Computed values

* rhombohedral Zn₂HfSnO₆ in No. 146, neutral V_Zn (site 2 of 2), 40-atom supercell, referenced to the pure elements: PET-OMat-S+D3(BJ) (machine-learned potential) E_f 5.31 eV
* triclinic K₄Na₂Al₂As₃P in No. 1, neutral As_Al, 24-atom supercell, referenced to the pure elements: r2SCAN meta-GGA (remark: doubtful: it includes the strain energy of another functional's geometry) E_f 2.13 eV
* rhombohedral SrAl₂B₂O₇ in No. 155, neutral V_O (2-fold site), 36-atom supercell, referenced to the pure elements: DFT (PBEsol) (remark: doubtful) E_f 5.59 eV
* Sr2ZrRuO6 in I4/m, neutral Sr vacancy, 30-atom cell, from the pure elements: DFT (PBEsol) (remark: doubtful: the cell isn't fully relaxed) E_f 5.88 eV